According to HSE06 hybrid DFT, Al₂Ga₆N₅P₃ in No. 8 has a density of states N(E) averaged over approximately E_F ± 0.4 eV of 0.018 states/eV per atom.
At the r2SCAN+SOC level, the (100) surface of InAlBP3 in Pmn21 (11.1 Å film) shows an E_vac − E_VBM of 5.45 eV.
According to r2SCAN meta-GGA, a neutral Ta vacancy (site 2 of 5) in C₃Ta₅V in No. 156 (calculated in a cell of 36 atoms) has a density of states N(E) averaged over approximately E_F ± 0.4 eV of 0.356 states/eV per atom.
At the r2SCAN+SOC level, Ag₄AlAu₄ in No. 8 shows a volume of 17.0 Å³/atom.